Calculated properties

compound  system  method  remark  log10 of the forward rate coefficient in s⁻¹ at 200 °C  log10 of the forward rate coefficient in s⁻¹ at 300 °C  log10 of the forward rate coefficient in s⁻¹ at 400 °C  log10 of the reverse rate coefficient in s⁻¹ per surface site at 300 °C, for unit coverages of the reacting species
the reaction Ru(CH3NC(CH3)NCH2)(Me-amd)* → Ru(Me-amd)* + CH3NC(CH3)NCH2* on Ru(10-11)  Me-amd: N,N'-dimethylacetamidinate  harmonic transition-state theory on RPBE//rev-vdW-DF2  the barrier may be too low, as DFT didn't follow the whole path  5.0  6.8  8.0  1.9
HCO* → CO* + H* on Mo(321)  -  harmonic transition-state theory on rev-vdW-DF2  this method missed its lab check on barriers  9.0  9.8  10.4  4.5